Simulation summary

Formula  Space group  Method  Result
Ag2RhCu  P4mm  PET-OMat-S (machine-learned potential)  atomic volume 15.3 Å^3/atom
PtHgCl<sub>6</sub>  C2/m  r²SCAN  electron effective mass m* 2.07 mₑ